DFT results

Ba4Hf3O12Sn in P4/mmm, tetragonal by SevenNet-l3i5 (machine-learned potential) => lowest ω_opt(Γ) (< 0 if imaginary) 55.50 cm⁻¹
Ba3Ge2O8Sr in Amm2, orthorhombic by rigid-ion Morse (force field) => lowest ω_opt(Γ) (< 0 if imaginary) 93.35 cm⁻¹
Ag8Ta in I4/mmm, tetragonal by DFT-PBEsol => lowest ω_opt(Γ) (< 0 if imaginary) 75.43 cm⁻¹
AuEuGeZn2 in I4mm, tetragonal by DFT-r2SCAN => lowest ω_opt(Γ) (< 0 if imaginary) 65.06 cm⁻¹
HfNi4Zr in F-43m, cubic by SevenNet-l3i5 (machine-learned potential) => lowest ω_opt(Γ) (< 0 if imaginary) 84.34 cm⁻¹
CsSnTe2 in I4/mcm, tetragonal by SevenNet-l3i5 (machine-learned potential) => lowest ω_opt(Γ) (< 0 if imaginary) -61.62 cm⁻¹
MgScAlTe4 in I-4 by DFT-PBEsol => lowest ω_opt(Γ) (< 0 if imaginary) 45.37 cm⁻¹, average high-frequency dielectric constant 7.668, static refractive index n(0) averaged over directions 2.769
LaRuSn in P4/nmm, tetragonal by PET-MAD-S 1.6 (machine-learned potential) => lowest ω_opt(Γ) (< 0 if imaginary) 70.26 cm⁻¹
Ag2AuCdSc4 in R-3m, rhombohedral by PET-OMAD-S (machine-learned potential) => lowest ω_opt(Γ) (< 0 if imaginary) 41.52 cm⁻¹
Ga3MnY2Zn4 in P-4m2, tetragonal by PET-OMat-S (machine-learned potential) => lowest ω_opt(Γ) (< 0 if imaginary) 64.46 cm⁻¹
lithium zinc arsenide in P6_3mc, hexagonal by DFT-PBEsol => lowest ω_opt(Γ) (< 0 if imaginary) 86.36 cm⁻¹
Pb2HfZrO6 in Fm-3m by DFT-PBEsol => lowest ω_opt(Γ) (< 0 if imaginary) -178.3 cm⁻¹
C24H18N6 in P-1, triclinic, at a pressure of 1.5 GPa by r2SCAN+D3(BJ) => lowest ω_opt(Γ) (< 0 if imaginary) 57.31 cm⁻¹
Au2Cs4PSb in Amm2, orthorhombic by DFT-PBEsol => lowest ω_opt(Γ) (< 0 if imaginary) 27.68 cm⁻¹
Mo2NiSi2 in C2/m, monoclinic by PET-OMat-S (machine-learned potential) => lowest ω_opt(Γ) (< 0 if imaginary) 130.2 cm⁻¹
Au3V2Zn in P4/mmm, tetragonal by PET-OMat-S (machine-learned potential) (remark: not the ground state) => lowest ω_opt(Γ) (< 0 if imaginary) 52.95 cm⁻¹